Calculated properties

* cubic Rh2CoAl (space group Fm-3m, cubic): G0W0@PBEsol excited-electron lifetime at 2 eV from one-shot GW on top of PBEsol 3.4 fs, PBEsol+G₀W₀ inelastic mean free path (IMFP) of 2 eV electrons 3.4 nm, PBEsol+G₀W₀ inelastic mean free path (IMFP) of 5 eV electrons 1.9 nm, inelastic lifetime τ of 2 eV holes from PBEsol-based G0W0 2.8 fs, hole IMFP at 2 eV from PBEsol-based G0W0 0.7 nm, majority/minority spin ratio of the hot-electron mean free path at 2 eV from one-shot GW on top of PBEsol 5.4
* tetragonal Lu2CoGa8 (space group P4/mmm, tetragonal), start: PBEsol: G0W0@PBEsol excited-electron lifetime at 2 eV from one-shot GW on top of PBEsol 12.7 fs, PBEsol+G₀W₀ inelastic mean free path (IMFP) of 2 eV electrons 7.8 nm, inelastic lifetime τ of 2 eV holes from PBEsol-based G0W0 5.8 fs, hole IMFP at 2 eV from PBEsol-based G0W0 2.0 nm, PBEsol+G₀W₀ inelastic mean free path (IMFP) of 5 eV electrons 1.5 nm
* monoclinic Hf5N2 (space group C2/c, monoclinic), start: PBEsol: G0W0@PBEsol excited-electron lifetime at 2 eV from one-shot GW on top of PBEsol 4.6 fs, PBEsol+G₀W₀ inelastic mean free path (IMFP) of 2 eV electrons 1.0 nm, inelastic lifetime τ of 2 eV holes from PBEsol-based G0W0 2.5 fs, hole IMFP at 2 eV from PBEsol-based G0W0 0.53 nm, PBEsol+G₀W₀ inelastic mean free path (IMFP) of 5 eV electrons 0.4 nm
* NiZnSn (space group F-43m), start: PBEsol: G0W0@PBEsol excited-electron lifetime at 2 eV from one-shot GW on top of PBEsol 9.4 fs, PBEsol+G₀W₀ inelastic mean free path (IMFP) of 2 eV electrons 8.8 nm, inelastic lifetime τ of 2 eV holes from PBEsol-based G0W0 4.5 fs, hole IMFP at 2 eV from PBEsol-based G0W0 0.72 nm, PBEsol+G₀W₀ inelastic mean free path (IMFP) of 5 eV electrons 3.2 nm